[RPBE] Al (fcc) sigma-3 (111)[11̄0] symmetric tilt grain boundary containing Zr, area per solute atom of 0.83 nm² (remark: the same calculation in r2SCAN missed its lab check; may depend on the cell's size): segregation energy from a substitutional site in bulk Al (negative if bound) (most stable site) = -0.12 eV